Simulation summary

Ta2Si [I4/mcm], +3% biaxial strain in the (001) plane, other dimensions held by PET-OMAD-S (machine-learned potential) (remark: without LO-TO splitting) -> highest zone-center phonon 393 cm⁻¹
AgPS [Pnma], (001) biaxial strain, ε = +2.4% by DFT (r2SCAN) (remark: without LO-TO splitting) -> highest zone-center phonon 515 cm⁻¹
rubidium lithium thorium oxide Rb2Li2ThO4 [C2/m] by DFT (r2SCAN) (remark: without LO-TO splitting) -> highest zone-center phonon 575 cm⁻¹
Zr2InN MAX phase by HSE12 (remark: without LO-TO splitting) -> highest zone-center phonon 533 cm⁻¹
W3MoS2Se6 [P3m1] by GFN1-xTB (tight binding) (remark: doubtful: it relaxed to a cell whose proportions differ from the given one's by over 8%; without LO-TO splitting) -> highest zone-center phonon 436 cm⁻¹
Sr6SnS8 [Fm-3m] by DFT (PBEsol) (remark: without LO-TO splitting) -> highest zone-center phonon 258 cm⁻¹
titanium manganese telluride TiMnTe4 [P-3m1], +1.5% [11-20]/[0001] shear strain by r²SCAN+rVV10 (remark: without LO-TO splitting) -> highest zone-center phonon 271 cm⁻¹
Cd2Sn2As2BiSb [C2] by SevenNet-l3i5+D3(BJ) (machine-learned potential) (remark: without LO-TO splitting) -> highest zone-center phonon 198 cm⁻¹
silver zinc aluminum oxide AgZn2AlO4 [I-42m] by DFT (PBEsol) (remark: without LO-TO splitting) -> highest zone-center phonon 715 cm⁻¹
copper tin arsenide CuSnAs2 [I-42d] by DFT (LDA) (remark: without LO-TO splitting) -> highest zone-center phonon 255 cm⁻¹
rubidium gallium telluride RbGaTe2 [I4/mcm] by BEEF-vdW (remark: without LO-TO splitting) -> highest zone-center phonon 202 cm⁻¹
PdSn intermetallic [P63/mmc] by SOGGA (remark: without LO-TO splitting) -> highest zone-center phonon 227 cm⁻¹